DFT results

* dissociation of adsorbed BBB into adsorbed B2 and B on Ir(111): RPBE//rev-vdW-DF2 energy barrier for the surface reaction from the adsorbed initial state 0.69 eV
* elementary step SiBrI3* → SiBrI2* + I* on the Si-terminated (210) surface of TiSi (cell with b < c < a): optB88-vdW//rev-vdW-DF2 (remark: the same calculation in rev-vdW-DF2 missed its lab check; an adsorbate has partly split; it probably has a faster way to split; further bonds break past the saddle) energy barrier for the surface reaction from the adsorbed initial state 0.14 eV
* the reaction Ru(EtCp)(dmpd)* → Ru(cyclo[C(CHCH3)CHCHCHCH])(dmpd)* + H* on Ru(0001) precovered with 3.8 NH per nm², 1.59 nm² cell, dmpd: 2,4-dimethylpentadienyl: optB88-vdW//rev-vdW-DF2 (remark: the same calculation in rev-vdW-DF2 missed its lab check on clean surfaces' barriers) energy barrier for the surface reaction from the adsorbed initial state 0.72 eV, transition-state destabilization relative to the clean surface, both energies referenced to the gas (positive = less stable) 0.83 eV
* cleavage of fluorine from surface-bound SiF3I, with SiF2I and F both staying adsorbed, on tetragonal MoSi2(112) terminated by silicon: r2SCAN+rVV10//rev-vdW-DF2 (remark: the same calculation in rev-vdW-DF2 missed its lab check; only an estimate, as no saddle converged) energy barrier for the surface reaction from the adsorbed initial state 0.73 eV, E_TS relative to the gas-phase reactant 0.33 eV